r²SCAN ΔSCF on r²SCAN+rVV10 geometries run on α-cristobalite SiO2(101) surface with 4.9 single silanol groups per nm², C atom (in C6H14NSi; bonded to 2 H, N and C; one of 2 alike) of the adsorbed product of the step O-H* + SiMe3(NC4H8) → O-SiMe2(NC4H8)* + CH4, coverage 0.61 per nm² (remark: not checked against measurements; the product may have lower forms) finished: core-level C 1s binding-energy shift (relative to C bonded to 2 H, N and C in gaseous SiMe3(NC4H8)) = 0.08 eV, initial-state part of the C 1s shift (relative to C bonded to 2 H, N and C in gaseous SiMe3(NC4H8)) = 0.74 eV, final-state (screening) part of the C 1s shift (relative to C bonded to 2 H, N and C in gaseous SiMe3(NC4H8)) = -0.66 eV